Computed values

crystal & space group & case & theory & remark & defect formation energy [eV] \\
\hline
ordered BaZr$_{0.5}$Ti$_{0.5}$O$_3$ & #99 & V$_\text{O}^{0}$ center (next to 2 Zr), 30-atom cell, from the pure elements & WC & doubtful: it includes the strain energy of another functional's geometry & 7.0 \\